Computed values

r2SCAN on HSE06 geometries predicts that C_i in monoclinic ZrO2 (charge -1, spin 1/2, about C1 symmetry, nucleus: O with 4 Zr at 2.16 to 2.31 Å, 2.69 Å from the atom with the most spin) (remark: this charge is never the stable one) has a quadrupole coupling eQVzz/h of ¹⁷O of 0.87 MHz and a net spin on the atom (in its Voronoi cell) of 0.042 electrons.
transition-state theory on r2SCAN+rVV10 predicts that the reaction O-H* + Ru(EtCp)(dmpd) → O-Ru(EtCp)* + Hdmpd (Ru(EtCp)(dmpd) = (2,4-dimethylpentadienyl)(ethylcyclopentadienyl)ruthenium) at a full inhibitor layer of bis(dimethylamino)dimethylsilane (bound by SiMe2(NMe2)2 + H* → SiC4H12N* + C2H7N; 2.1 per nm²), less one molecule per cell, on OH-terminated amorphous SiO2 (4.1 OH nm⁻²) (surface cell area 1.45 nm², p = 10 Pa) (remark: not checked against measurements; from a constrained structure, not a true saddle; one patch of a glass that a learned potential made; the reference layer relaxed to a lower form; the slab has a lower form; with estimated vibrations) has a log10 of the net rate per site in s⁻¹, ignoring competing reactions (150 °C) of -8.5, a log10 of the net rate per site in s⁻¹, ignoring competing reactions (250 °C) of -6.0 and a log10 of the net rate per site in s⁻¹, ignoring competing reactions (350 °C) of -4.6.
HSE06 hybrid DFT predicts that a Si dangling bond (backed by two N and one O) with Sb in place of the Si near the interface of SiO2 on Si3N4 (depth in a-Si3N4 = 0.7 Å, relative to interface 2) (remark: one site in one model; this method missed its lab check) has an isotropic Sb-121 hyperfine coupling of the atom with the most spin (charge state -1) of 52.6 MHz.
rev-vdW-DF2 gives the reaction Ru(dmpd)2* → Ru(CH3C(CH)CHC(CH2)CH3)(dmpd)* + H* on Ru(10-15) (dmpd: 2,4-dimethylpentadienyl) a C-H distance in the transition state (breaking bond) of 1.39 Å, a magnitude of the transition state's imaginary frequency (rigid slab) of 576 cm-1, a net Bader charge on the adsorbate in the transition state of -1.00 e and a zero-point correction to the forward barrier of -0.10 eV.
PBEsol ΔSCF on r2SCAN+rVV10 geometries predicts that a C atom (bonded to 3 H and C; one of 3 alike) of intact adsorbed tBuCOOH on clean (111) surface of copper (surface concentration Γ = 1.14 nm⁻²) (remark: not checked against measurements; the hole is probably overscreened in this small cell) has a core-level C 1s binding-energy shift (relative to C bonded to 3 H and C in gaseous tBuCOOH, after adding the adsorbate-free surface's work function) of -0.79 eV.
HSE06 on r2SCAN geometries gives an O atom (bonded to 2 In and 2 Zn; 3.52 Å from the defect) at interstitial H (charge +1; as a hydroxyl; nearest metals In at 2.8 Å, In at 2.8 Å, Ga at 2.8 Å, In at 2.9 Å and Ga at 2.9 Å) in reduced-density amorphous InGaZnO4 (ρ = 4.75 g cm⁻³) (remark: such values missed their lab check; a learned potential made the glass) a quadrupole coupling C_Q of ¹⁷O of -2.94 MHz.
RPBE//rev-vdW-DF2 gives SiH4* → SiH3* + H* on Mo(110) precovered with 1.7 (CH3)3CN/nm² (simulation cell of 1.75 nm² in the surface plane) (remark: an adsorbed state may be short-lived; it may split as it lands; no saddle was found on the path; the top lies below the separated reactants or products) an energy of the proposed path's top above the adsorbed reactant of -0.01 eV.
HSE06 hybrid DFT predicts that indium atom replacing molybdenum in a free-standing 2H-MoSe2 monolayer (remark: such sites, shapes and spins missed their lab check) has a distance from the In atom to its nearest neighbour, Se (charge +1) of 2.68 Å, a Bader charge of the In atom (charge +1) of 1.17 e, a distance from the In atom to its nearest neighbour, Se (charge 0) of 2.69 Å, a Bader charge of the In atom (charge 0) of 1.19 e, a distance from the In atom to its nearest neighbour, Se (charge -1) of 2.67 Å and a Bader charge of the In atom (charge -1) of 1.21 e.
r2SCAN meta-GGA gives Ti_Si in β-Si3N4 (energetically preferred configuration in each charge state) (remark: not checked against measurements) a lowest principal value of the elastic dipole (positive if it expands the crystal) (charge 0) of 7.9 eV, a middle principal value of the elastic dipole (positive if it expands the crystal) (charge 0) of 12.0 eV and a highest principal value of the elastic dipole (positive if it expands the crystal) (charge 0) of 14.5 eV.
HSE06 on r2SCAN geometries gives Al on Si's site at the C core of the basal 90° Shockley partial in SiC [P63mc] (4H polytype, Burgers vector 1/3⟨1-100⟩, line along ⟨11-20⟩, glide plane (0001), core structure: glide set, with the double-period reconstruction, one defect per 12.3 Å of line) (remark: the same calculation in r2SCAN missed its lab check in Si) a binding energy to the dislocation (positive if they attract, Fermi level 0.49 eV above the valence band) of 0.49 eV and a binding energy to the dislocation (positive if they attract, Fermi level 2.91 eV above the valence band) of 0.49 eV.
r2SCAN meta-GGA predicts that a freestanding 1.7 nm (001) film of titanium silicide TiSi2 [Fddd, No. 70] (short axis a, long axis c, 8 layers of atoms, ordered N adsorption on the top surface only, areal density 5.1 at./nm², temperature 300 K, transport direction [100]) (remark: not checked against measurements; magnetic here, unlike the bulk, perhaps spuriously; functionals differ widely on its moments) has a ballistic conductance per width of 10.0 G₀/nm, a ballistic conductance per cross-sectional area of 0.454 ×10¹⁵ S/m², a ratio to the bulk's ballistic conductance per area of 0.679, a ratio to the bulk's conductivity (at the same constant relaxation time) of 0.472, a share of the ballistic conductance in the majority spin channel of 53 % and a ratio to the clean film's ballistic conductance (along the same crystal direction) of 0.873.
r2SCAN on r2SCAN+rVV10 geometries predicts that a surface O atom (bonded to 2 H and Hf; donating an H bond to O; 0.4 Å above the adsorbate-free surface's top heavy atom) beside reacted BuPO3H2 (split into C4H10O3P (on Hf) and H (on O)) on hydroxylated monoclinic HfO2 (-111) facet with 2.3 terminal OH and 2.3 μ-OH groups per nm² (surface concentration Γ = 0.76 nm⁻²) (remark: other products may be lower) has a Bader charge of O (ground state) of -1.32 e and a Bader charge of O (with the core hole, counting its charge) of -0.85 e.
DFT-LDA gives (Mg, Ti)-codoped w-AlN with Mg on 8.33% and Ti on 8.33% of cation sites ((0001) film, -3% biaxial strain, one Al40Mg4Ti4N48 SQS, single-domain) (remark: the same calculation in r2SCAN+rVV10 missed its lab check) a piezoelectric constant d33,f of a clamped film (along its normal) of 3.41 pm/V.
r2SCAN+rVV10 predicts that the band of the symmetric Mo-O stretch of O bonded to Mo (one mode per cell) at the reacting site after the step Si-H* + MoO2Cl2 → Si-MoO2Cl* + HCl on Si(111) with each topmost Si atom capped by a single H (lateral cell size 1.2 nm²) (remark: not checked against measurements; this method's intensities are noisy on Si and Ge, and weak ones by twofold or more; the product may have lower forms) has an infrared intensity (per cell, field normal to the surface) of 17 km/mol.
transition-state theory on ωB97M-V//r2SCAN+rVV10 gives the reaction H2S → SH* + H* (dissociative adsorption) on bare (0001) surface of α-Al2O3 (1.37 nm² slab cell) (remark: r2SCAN+rVV10 missed its lab check on barriers) a log10 of the rate constant of crossing the barrier in s⁻¹ (from the adsorbed state, 100 °C) of 10.4, a log10 of the rate constant of crossing the barrier in s⁻¹ (from the adsorbed state, 200 °C) of 10.7, a log10 of the rate constant of crossing the barrier in s⁻¹ (from the adsorbed state, 300 °C) of 10.9 and a log10 of the rate constant of crossing the barrier in s⁻¹ (from the adsorbed state, 400 °C) of 11.1.
RPBE gives H at the Σ11 (113) symmetric tilt boundary about [1-10] in fcc Rh (1.19 solute atoms/nm²) (remark: the same calculation in r2SCAN missed its lab check) a segregation energy from its most stable site in bulk Rh (negative if bound) (most stable site) of -0.15 eV.